DFT (r2SCAN) predicts that BaIn2HfF8 (P2/m) has a Ba 5p electron count per atom (filled states) of 5.9, an occupied Ba 5p band centre relative to the VBM of -11.63 eV, an In 5s electron count per atom (filled states) of 1.8, an occupied In 5s band centre relative to the VBM of -1.60 eV, an In 5p electron count per atom (filled states) of 0.4 and an occupied In 5p band centre relative to the VBM of -4.18 eV.
DFT (r2SCAN) gives Eu₂BiS₄ (No. 62) a S 3p electron count per atom (filled states) of 4.7 and an occupied S 3p band center relative to the Fermi level of -2.50 eV.